Computed values

Na3H(OH)2 in Cm by r2SCAN, of the electrons alone, at long wavelengths → RI 1.567, birefringence 0.046
cubic TaH2 in Fm-3m, element: H by PBEsol, harmonic → minimum PBEsol ω_opt at Γ (< 0 if imaginary) 1120 cm^-1, PBEsol maximum zone-center phonon frequency without the nonanalytic term 1318 cm^-1, minimum phonon wavenumber over wave vectors that double the unit cell (DFT-PBEsol, negative when imaginary) 93 cm^-1, most negative phonon frequency (PBEsol, 0 if no imaginary modes) 0 cm^-1, maximum phonon frequency (PBEsol) 1434 cm^-1, average phonon frequency (PBEsol) 890 cm^-1